[r2SCAN] intermetallic AgAl2 (Fm-3m, no. 225), (331) slab: work function = 4.37 eV
[r2SCAN] intermetallic LaNi2Zn3 (P6/mmm, no. 191), (20-21) slab, spin-unpolarized: work function = 3.80 eV
[r2SCAN] ScPtGe (scandium platinum germanide) (Pnma, no. 62), (101) slab: work function = 3.68 eV
[r2SCAN] intermetallic Er6RuPd2 (P-62m, no. 189), (10-10) slab: work function = 2.94 eV
[r2SCAN] Co2WN3 (Imm2), (010) surface: work function = 4.66 eV
[r²SCAN+rVV10] intermetallic Rh5CuIn6 (Pmmn, no. 59), (010) slab: work function = 4.69 eV
[r2SCAN] Sm2WC2 (P42/mnm), (103) surface: work function = 2.68 eV
[r2SCAN] Mn2O3 (Pbcn), (111) surface: work function = 5.60 eV
[r2SCAN] CsSc2ThTe2 (cesium scandium thorium telluride) (P-3m1, no. 164), (0001) slab: work function = 1.70 eV
[r2SCAN] MgPtTe (magnesium platinum telluride) (F-43m, no. 216), (100) slab: work function = 4.19 eV
[r2SCAN] intermetallic Y2RuIr (P4/mmm, no. 123), (211) slab: work function = 3.09 eV
[r2SCAN] intermetallic Ti3Ga (I4/mmm, no. 139), (100) slab: work function = 3.87 eV
[r2SCAN] Mn4GeP (Pnma, no. 62), (011) slab: work function = 3.94 eV
[r2SCAN] intermetallic WIrPt2 (I-4m2, no. 119), (001) slab: work function = 4.73 eV
[r2SCAN] intermetallic MgPt9Au4 (Cmmm, no. 65), (010) slab: work function = 5.25 eV
[r2SCAN] intermetallic Ta4Rh3 (P6/mmm, no. 191), (20-21) slab: work function = 4.29 eV